DFT results

r2SCAN+rVV10 predicts that the band of the O-H stretch of OH bonded to Hf (the highest in wavenumber of 3 such; one mode per cell) at the reacting site after the step O-Hf(NEtMe)(OH)2* + H2O → O-Hf(OH)3* + HNEtMe (earlier: Hf(NEtMe)4 binds at O-H and loses NEtMe as HNEtMe, then H2O replaces the grafted group's NEtMe with OH, releasing HNEtMe (twice)) on low-cristobalite SiO₂(101) (single-silanol coverage: 4.9 nm⁻²) (lateral cell size 1.6 nm²) (remark: such values missed their lab check in r2SCAN+rVV10; the product may have lower forms) has a vibrational frequency in the harmonic approximation of 3927 1/cm, an anharmonic frequency (Morse estimate) of 3742 1/cm and an ω_harm (D in place of H) of 2863 1/cm.